Relaxed structures from a DFT study of Ga on Si's site next to Si on C's site in SiC (P63mc); 4H polytype, on the hexagonal site of Si and the quasi-cubic site of C

They can include metastable forms, forms that only their symmetry keeps from distorting, and reference structures, such as a clean host or a free molecule. Many lattices were held, and may come from another functional. Learned potentials proposed many of the starting structures, and made any amorphous part.

A supercell with the defect (79 C, 1 Ga and 80 Si atoms, net moment 1 μB), relaxed in HSE06:
160
Lattice="-6.1558 10.6622 0 7.6948 -2.6655 -10.0772 -12.3116 -5.3311 0" pbc="T T T"
Si 0.006 -5.329 -10.075
Si -4.618 -2.675 -10.076
Si -6.155 -0.002 -10.074
Si -3.078 -0.006 -10.073
Si -4.61 2.665 -10.076
Si 1.542 2.674 -10.074
C -6.28 -5.276 -8.243
C -2.945 -5.26 -8.236
C -7.709 -2.659 -8.195
C -4.619 -2.679 -8.186
C 1.508 -2.66 -8.192
C 4.526 -2.663 -8.191
C -1.523 -2.636 -8.191
C -9.21 -0.033 -8.185
C -6.148 -0.005 -8.183
C -3.08 -0.009 -8.185
C -0.003 0.012 -8.19
C 3.052 0.004 -8.189
Si -10.783 2.634 -8.229
C -1.541 2.644 -8.19
C -7.603 2.671 -8.181
C -4.582 2.664 -8.187
C 1.539 2.679 -8.184
C -6.128 5.334 -8.185
C -3.078 5.329 -8.187
C -0.035 5.283 -8.186
Si -0.009 -3.552 -7.56
Si -6.184 -3.541 -7.565
Si -3.043 -3.529 -7.569
Si -7.679 -0.91 -7.553
Si -4.615 -0.902 -7.56
Si -1.533 -0.876 -7.561
Si 1.523 -0.885 -7.564
Si 4.585 -0.884 -7.558
Si -6.099 1.775 -7.555
Si -3.068 1.763 -7.56
Si 0.003 1.781 -7.562
Si 3.069 1.778 -7.561
Si -4.606 4.439 -7.557
Si -1.561 4.406 -7.56
Si -7.662 4.454 -7.551
Si -3.134 7.109 -7.562
Si 1.535 4.451 -7.545
Si -0.236 7.002 -7.453
Ga -4.606 -5.883 -7.424
Si -9.003 1.689 -7.444
C -7.693 -6.228 -5.66
C -9.235 -3.554 -5.667
C -6.161 -3.567 -5.665
C -3.078 -3.563 -5.668
C -10.774 -0.877 -5.654
C -7.692 -0.899 -5.659
C -4.622 -0.9 -5.669
C -1.54 -0.889 -5.667
C 1.536 -0.889 -5.669
C -6.144 1.772 -5.658
C -3.077 1.77 -5.666
C 0.001 1.78 -5.668
C -7.693 4.438 -5.65
C -4.617 4.439 -5.661
C -1.547 4.437 -5.666
C -6.161 7.106 -5.665
C -3.09 7.106 -5.666
C -12.356 1.753 -5.589
C -9.191 1.756 -5.587
C -10.77 4.451 -5.502
Si -1.545 -2.669 -5.05
Si -3.085 -0.008 -5.054
Si 0 0.002 -5.051
Si 3.082 -0.003 -5.051
Si -1.541 2.666 -5.051
Si 1.54 2.673 -5.05
Si -6.165 -5.336 -4.996
Si -7.692 -2.675 -5.038
Si -4.618 -2.676 -5.045
Si -9.223 -0.016 -5.007
Si -6.152 -0.006 -5.038
Si -10.773 2.655 -5.021
Si -7.668 2.67 -5.005
Si -4.61 2.664 -5.038
Si -9.221 5.331 -4.995
Si -6.154 5.332 -5.036
Si -3.081 5.332 -5.041
Si -0.012 5.313 -5.008
Si -4.621 7.997 -5.049
Si -1.563 7.998 -5.008
C -9.223 -5.335 -3.168
C -10.768 -2.653 -3.169
C -7.692 -2.671 -3.15
C -4.618 -2.672 -3.153
C -6.158 -0.004 -3.15
C -3.094 -0.008 -3.174
C -0.002 0.003 -3.158
C -4.618 2.665 -3.152
C -1.543 2.676 -3.171
C -3.078 5.335 -3.153
C -7.704 7.99 -3.166
C -4.61 7.995 -3.166
C -12.314 -0.012 -3.128
C -9.231 -0.006 -3.131
C -10.773 2.649 -3.129
C -13.86 2.668 -3.127
C -7.683 2.67 -3.126
C -12.322 5.333 -3.115
C -9.218 5.335 -3.115
C -6.151 5.334 -3.146
Si -10.744 -4.426 -2.572
Si -1.571 0.903 -2.576
Si -6.157 8.862 -2.567
Si -7.695 -4.441 -2.507
Si -12.311 -1.786 -2.518
Si -9.224 -1.778 -2.52
Si -6.154 -1.781 -2.521
Si -3.08 -1.779 -2.53
Si -13.852 0.886 -2.511
Si -10.772 0.879 -2.504
Si -7.691 0.889 -2.513
Si -4.622 0.889 -2.525
Si -15.394 3.559 -2.516
Si -12.311 3.55 -2.506
Si -9.232 3.55 -2.508
Si -6.149 3.561 -2.51
Si -3.083 3.56 -2.531
Si -10.77 6.218 -2.51
Si -7.687 6.222 -2.507
Si -4.614 6.223 -2.522
C -10.725 -4.415 -0.698
C -1.588 0.916 -0.705
C -6.157 8.854 -0.687
C -12.31 -1.786 -0.623
C -9.215 -1.768 -0.636
C -6.151 -1.775 -0.625
C -13.85 0.887 -0.617
C -10.773 0.882 -0.612
C -7.692 0.896 -0.623
C -4.624 0.892 -0.628
C -15.388 3.56 -0.619
C -12.31 3.552 -0.613
C -9.235 3.552 -0.616
C -6.155 3.565 -0.617
C -3.091 3.566 -0.645
C -13.845 6.222 -0.614
C -10.768 6.221 -0.617
C -7.69 6.225 -0.614
C -4.615 6.23 -0.625
C -9.235 8.887 -0.63
Si -0.003 0.026 -0.307
Si -10.751 -2.654 -0.016
Si -9.227 0.003 -0.002
Si -6.162 0.001 -0.004
Si -3.089 -0.001 -0.012
Si -16.926 2.674 -0.007
Si -7.694 2.67 -0.001
Si -4.621 2.67 -0.004
Si -1.559 2.675 -0.024
Si -15.381 5.333 -0.001
Si -9.232 5.328 -0.001
Si -3.083 5.333 -0.008
Si -10.773 7.996 -0.001
Si -7.701 8.001 -0.005
